Computed values

Task: estimate the r2SCAN result for intermetallic ThAl in Cmcm, No. 63 (+1.2% uniaxial strain parallel to [100]).
Answer: longest Th–neighbour distance in the first coordination sphere 3.337 Å and mean transverse strain ε_trans -0.346 %

Task: estimate the r2SCAN result for ThCr₂B₆ (thorium chromium boride) in Immm, No. 71 (-3% uniaxial strain parallel to [001]).
Answer: longest Th–neighbour distance in the first coordination sphere 3.537 Å and mean transverse strain ε_trans 0.644 %